Q: What does a tunnelling model on HSE06 + SOC give for S for Si in plane 4 (site 6, with 4 Si as neighbours) at a contact of amorphous Ti0.50Si0.50 on Si, wide sample 8?
A: The log10 of the specific contact resistivity in Ω·cm² is -9.33.

Q: What does PET-MAD (a learned potential, unrelaxed) give for an amorphous Ti0.33Si0.67 contact on Si (sample 3) with Sn at void site 2 of the film, next to 2 Ti and 6 Si atoms?
A: The ΔE_seg (bulk reference) is 1.01 eV.

Task: estimate the PET-MAD (a learned potential) result for silicon moving by the Si(0)-Si(3+)-O route at the boundary of SiO2 with (001)-oriented silicon (entry 1 of model A, Si-Si length 2.39 Å, Si-O-Si angle 118 deg) at a strain of +6.0%.
Answer: reaction energy ΔE for the diffusion step 2.23 eV and migration barrier height ΔE_m 2.32 eV

Task: estimate the the mean of r²SCAN and BEEF-vdW result for O adsorbed on the Pt/Ir/Pt(111) sandwich structure.
Answer: oxygen adsorption energy (θ = 1/4 ML) -0.96 eV, energy of adsorption of additional oxygen from 1/4 up to 1/2 monolayer coverage -0.537 eV, ΔE_ads(O, 1/2 → 1 ML) 0.365 eV, work function change at 1/4 ML 0.35 eV, perpendicular stretch frequency ν_⊥ of O adatoms at 1/4 ML 428 cm-1 and E(swapped) − E(unswapped) for the top two layers under oxygen -0.19 eV/atom